Computed values

Crystal	Symmetry	Functional	Remark	Enthalpy of mixing ΔH$_{mix}$ from the Cm end members Pb$_3$Hg$_3$SeTe$_5$ and Pb$_3$Hg$_3$SeS$_5$ [meV atom⁻¹]
monoclinic Pb$_3$Hg$_3$SeTe$_2$S$_3$	Cm, no. 8	LDA	doubtful: it includes the strain energy of another functional's geometry	25.91